Q: What does LDA give for TiPtAu in I4mm?
A: The calculated Eg is 0.00 eV.

Task: estimate the PET-MAD-S 1.6+D3(BJ) (machine-learned potential) result for neutral antisite Te on the Se sublattice (site 2 of 3) in Zn5SSe3Te in No. 8 (30-atom cell, μi = μi(pure element)).
Answer: E_f 0.75 eV